Simulation summary

RuSi (Pnma) (on the lattice of PtSi) was studied in PBEsol+DMFT, where its largest lasting moment of a d shell in the paramagnet equals 0.165 μB, its largest instantaneous moment of a d shell equals 1.476 μB and its mass enhancement of the quasiparticles equals 1.208.